Computed values

Q: What does HSE06+SOC give for electrons in CsCl-type CsAu (space group Pm-3m)?
A: The Seebeck coefficient at 600 K (doping 1e+18 per cm³) is -516 μV/K, the Seebeck coefficient at 600 K (doping 1e+19 per cm³) is -320 μV/K and the Seebeck coefficient at 600 K (doping 1e+20 per cm³) is -142 μV/K.

Q: What does r²SCAN+SOC give for free carriers (electrons) in hexagonal CaAs (space group P-62m) (remark: The undoped crystal's own electrons and holes change the coefficient by 10 μV/K or more up to 10¹⁹ per cm³ at 300 K, up to 10²⁰ at 600 K and up to 10²⁰ at 900 K, and the second set's often at heavier doping and lower temperature too. Those values hang on the gap, and on giving electrons and holes the same relaxation time. r2SCAN can close a real gap. HSE06 gives these bands a gap of 0.27 eV)?
A: The Seebeck coefficient at 600 K (doping 1e+18 per cm³) is -145 μV/K, the Seebeck coefficient at 600 K (doping 1e+19 per cm³) is -162 μV/K, the Seebeck coefficient at 600 K (doping 1e+20 per cm³) is -177 μV/K and the Seebeck coefficient at 600 K (doping 1e+21 per cm³) is -75 μV/K.

Task: estimate the r²SCAN+SOC result for free carriers (electrons) in hexagonal Pt3In2 (space group P6_3/mmc) (remark: The undoped crystal's own electrons and holes change the coefficient by 10 μV/K or more up to 10²¹ per cm³ at 300 K, up to 10²¹ at 600 K and up to 10²¹ at 900 K, and the second set's often at heavier doping and lower temperature too. Those values, of which some even have their sign reversed, hang on the overlap, and on giving electrons and holes the same relaxation time).
Answer: Seebeck coefficient at 600 K (doping 1e+18 per cm³) 0 μV/K, Seebeck coefficient at 600 K (doping 1e+19 per cm³) 0 μV/K, Seebeck coefficient at 600 K (doping 1e+20 per cm³) -3 μV/K and Seebeck coefficient at 600 K (doping 1e+21 per cm³) -27 μV/K

Task: estimate the HSE06+SOC result for hole carriers in MgCu2-type BaPd2.
Answer: Seebeck coefficient at 600 K (doping 1e+18 per cm³) -41 μV/K, Seebeck coefficient at 600 K (doping 1e+19 per cm³) -40 μV/K, Seebeck coefficient at 600 K (doping 1e+20 per cm³) -37 μV/K and Seebeck coefficient at 600 K (doping 1e+21 per cm³) 18 μV/K

Q: What does HSE06+SOC give for hole carriers in tetragonal Na2PtH4 (space group I4/mmm)?
A: The Seebeck coefficient at 600 K (doping 1e+18 per cm³) is 777 μV/K, the Seebeck coefficient at 600 K (doping 1e+19 per cm³) is 578 μV/K, the Seebeck coefficient at 600 K (doping 1e+20 per cm³) is 380 μV/K and the Seebeck coefficient at 600 K (doping 1e+21 per cm³) is 184 μV/K.

Task: estimate the HSE06+SOC result for hole carriers in orthorhombic LaTiO2N (lanthanum titanium oxynitride) (space group I2_12_12_1).
Answer: Seebeck coefficient at 600 K (doping 1e+18 per cm³) 677 μV/K, Seebeck coefficient at 600 K (doping 1e+19 per cm³) 479 μV/K, Seebeck coefficient at 600 K (doping 1e+20 per cm³) 281 μV/K and Seebeck coefficient at 600 K (doping 1e+21 per cm³) 96 μV/K

Task: estimate the HSE06+SOC result for free carriers (electrons) in farringtonite (magnesium phosphate).
Answer: Seebeck coefficient at 600 K (doping 1e+18 per cm³) -495 μV/K, Seebeck coefficient at 600 K (doping 1e+19 per cm³) -299 μV/K and Seebeck coefficient at 600 K (doping 1e+20 per cm³) -125 μV/K

Task: estimate the HSE06+SOC result for hole carriers in rhombohedral NaNbN2 (space group R-3m).
Answer: Seebeck coefficient at 600 K (doping 1e+18 per cm³) 625 μV/K, Seebeck coefficient at 600 K (doping 1e+19 per cm³) 428 μV/K, Seebeck coefficient at 600 K (doping 1e+20 per cm³) 241 μV/K and Seebeck coefficient at 600 K (doping 1e+21 per cm³) 110 μV/K

Task: estimate the HSE06+SOC result for hole carriers in cubic Ru2HfSi (space group Fm-3m).
Answer: Seebeck coefficient at 600 K (doping 1e+18 per cm³) 446 μV/K, Seebeck coefficient at 600 K (doping 1e+19 per cm³) 257 μV/K and Seebeck coefficient at 600 K (doping 1e+20 per cm³) 106 μV/K

Q: What does r²SCAN+SOC give for electrons in SrMg2O3 (space group Immm)?
A: The Seebeck coefficient at 600 K (doping 1e+18 per cm³) is -479 μV/K, the Seebeck coefficient at 600 K (doping 1e+19 per cm³) is -285 μV/K, the Seebeck coefficient at 600 K (doping 1e+20 per cm³) is -122 μV/K and the Seebeck coefficient at 600 K (doping 1e+21 per cm³) is -51 μV/K.

Q: What does r²SCAN+SOC give for hole carriers in monoclinic AgP2 (silver diphosphide) (space group P2_1/c) (remark: The undoped crystal's own electrons and holes change the coefficient by 10 μV/K or more up to 10¹⁸ per cm³ at 900 K, and the second set's often at heavier doping and lower temperature too. Those values hang on the gap, and on giving electrons and holes the same relaxation time. r2SCAN usually makes a gap too narrow. HSE06 gives these bands a gap of 1.23 eV)?
A: The Seebeck coefficient at 600 K (doping 1e+18 per cm³) is 513 μV/K, the Seebeck coefficient at 600 K (doping 1e+19 per cm³) is 321 μV/K, the Seebeck coefficient at 600 K (doping 1e+20 per cm³) is 168 μV/K and the Seebeck coefficient at 600 K (doping 1e+21 per cm³) is 84 μV/K.

Q: What does r²SCAN+SOC give for free carriers (electrons) in rhombohedral Li8Pb3 (space group R-3m) (remark: The undoped crystal's own electrons and holes change the coefficient by 10 μV/K or more up to 10²¹ per cm³ at 300 K, up to 10²¹ at 600 K and up to 10²¹ at 900 K, and the second set's often at heavier doping and lower temperature too. Those values, of which some even have their sign reversed, hang on the overlap, and on giving electrons and holes the same relaxation time. r2SCAN can close a real gap. HSE06 gives these bands no gap)?
A: The Seebeck coefficient at 600 K (doping 1e+18 per cm³) is 4 μV/K, the Seebeck coefficient at 600 K (doping 1e+19 per cm³) is 4 μV/K, the Seebeck coefficient at 600 K (doping 1e+20 per cm³) is 4 μV/K and the Seebeck coefficient at 600 K (doping 1e+21 per cm³) is 5 μV/K.

Q: What does HSE06+SOC give for hole carriers in rhombohedral Bi3SbTe6 (space group R-3m)?
A: The Seebeck coefficient at 600 K (doping 1e+18 per cm³) is 36 μV/K, the Seebeck coefficient at 600 K (doping 1e+19 per cm³) is 126 μV/K, the Seebeck coefficient at 600 K (doping 1e+20 per cm³) is 175 μV/K and the Seebeck coefficient at 600 K (doping 1e+21 per cm³) is 55 μV/K.

Q: What does HSE06+SOC give for hole carriers in trigonal CaAl2C2 (space group P-3m1)?
A: The Seebeck coefficient at 600 K (doping 1e+18 per cm³) is 689 μV/K, the Seebeck coefficient at 600 K (doping 1e+19 per cm³) is 491 μV/K, the Seebeck coefficient at 600 K (doping 1e+20 per cm³) is 299 μV/K and the Seebeck coefficient at 600 K (doping 1e+21 per cm³) is 131 μV/K.

Task: estimate the r²SCAN+SOC result for holes in AgRhS2 (space group R-3m) (remark: The undoped crystal's own electrons and holes change the coefficient by 10 μV/K or more up to 10¹⁸ per cm³ at 600 K and up to 10¹⁹ at 900 K, and the second set's often at heavier doping and lower temperature too. Those values, of which some even have their sign reversed, hang on the gap, and on giving electrons and holes the same relaxation time. r2SCAN usually makes a gap too narrow. HSE06 gives these bands a gap of 1.64 eV).
Answer: Seebeck coefficient at 600 K (doping 1e+18 per cm³) 763 μV/K, Seebeck coefficient at 600 K (doping 1e+19 per cm³) 583 μV/K, Seebeck coefficient at 600 K (doping 1e+20 per cm³) 385 μV/K and Seebeck coefficient at 600 K (doping 1e+21 per cm³) 196 μV/K

Task: estimate the HSE06+SOC result for hole carriers in rhombohedral Mg3Ga2Se6 (space group R3).
Answer: Seebeck coefficient at 600 K (doping 1e+18 per cm³) 679 μV/K, Seebeck coefficient at 600 K (doping 1e+19 per cm³) 481 μV/K, Seebeck coefficient at 600 K (doping 1e+20 per cm³) 284 μV/K and Seebeck coefficient at 600 K (doping 1e+21 per cm³) 100 μV/K